Calculated properties

Q: What does HSE06, intrinsic part, bands filled at 300 K give for SbTe (P-3m1, trigonal)?
A: The spin Hall conductivity σ_SH from the HSE06 hybrid functional is 128 ħ/e S/cm and the HSE06 spin Hall conductivity with spin polarization parallel to the spin current is 83 ħ/e S/cm.

Q: What does DFT-HSE06 give for MgAl2SiN4 (I-42m, tetragonal)?
A: The calculated E_gap is 4.49 eV.

Task: estimate the r2SCAN+rVV10 result for the mercury cadmium sulfide HgCd2S3 (Cmc21, orthorhombic).
Answer: magnetic moment 0.00 Bohr magnetons per atom

Q: What does Boltzmann equation in r2SCAN+rVV10 give for Cu2BeGeTe4 (I-4)?
A: The Wigner coherence term as a fraction of the total lattice thermal conductivity at 300 K (r2SCAN, Boltzmann transport) is 0.47 %, the ratio of maximum to minimum directional lattice thermal conductivity at 300 K from the Boltzmann transport equation with the r2SCAN functional is 1.09, the worst-direction phonon thermal conductivity k_ph at 300 K (Boltzmann transport, r2SCAN) is 11.86 W/m-K, the average frequency-normalised phonon linewidth at 300 K (Boltzmann transport, r2SCAN) is 0.97 % and the average κ_L at 300 K (BTE, r2SCAN) is 12.57 W/m-K.

Q: What does DFT-r2SCAN give for ScNi2In intermetallic (Fm-3m, cubic)?
A: The formation enthalpy is -0.46 eV/atom.

Q: What does DFT-r2SCAN give for Sc4O (Cmce)?
A: The width of the spectral range with hyperbolic behavior is 0.00 eV, the CIELAB chroma is 7, the lightness in CIE L*a*b* colour space is 74, the a* (CIE 1976 L*a*b*) is -1, the b* component in CIE L*a*b* color space is 7 and the lowest of the three principal plasma energies is 1.75 eV.

Q: What does DFT-PBEsol give for Zr3Pd4Ge4 (Immm)?
A: The incompressibility is 166 GPa.

Q: What does DFT-r2SCAN give for ordered Mg1.5Zn0.5Ag3 (P21/m, monoclinic)?
A: The D_calc is 7.53 g/cc, the decomposition energy (negative if stable) is 15 meV per atom, the E_coh is 2.52 eV/atom and the density of states at the Fermi level is 0.27 per eV per atom.

Q: What does Boltzmann equation in r2SCAN give for SrGa2O4 (strontium gallate) (P21/c, monoclinic)?
A: The Wigner coherence term as a fraction of the total lattice thermal conductivity at 300 K (r2SCAN, Boltzmann transport) is 30.47 % and the mean phonon Γ/ω (r2SCAN, 300 K) is 2.6 %.

Q: What does phonons at Γ and the response to a field (r2SCAN+rVV10) give for ordered ZnTe0.5S0.5 (I-42d, tetragonal) (temperature: 600, bands: hse06, carriers: holes, doping: 19)?
A: The ε_s (AMSET input) is 9.8 and the effective polar optical phonon energy is 34 meV.

Task: estimate the DFT-r2SCAN result for CaGe2O5 (Pbam, orthorhombic).
Answer: max. principal κ_L (300 K, BTE, r2SCAN) 11.97 W/m-K

Q: What does HSE06, on the structure from r2SCAN+rVV10 give for PbO (lead monoxide) (Cmcm, orthorhombic)?
A: The HSE06 electronic dielectric constant is 6.31.